bare Mo(110) versus β-Si3N4(0001) with 6.0 OH and 6.0 NH per nm², initial uptake of bis(acetylacetonato)dioxomolybdenum with no inhibitor, precursor at 10 Pa | transition-state theory on rev-vdW-DF2//r2SCAN+rVV10 (no better than guessing on published processes) (remark: this method missed its lab check on sticking probabilities; first steps on ideal surfaces, not a film's selectivity; the slab has a lower form; this approach missed its lab check on selectivity; uptake on Mo(110) may be too high) | log10 of the uptake rate ratio, Mo(110) versus hydroxyl-terminated Si₃N₄, 150 °C: 2.0 | log10 of the uptake rate ratio, Mo(110) versus hydroxyl-terminated Si₃N₄, 250 °C: 3.0 | log10 of the uptake rate ratio, Mo(110) versus hydroxyl-terminated Si₃N₄, 350 °C: 3.6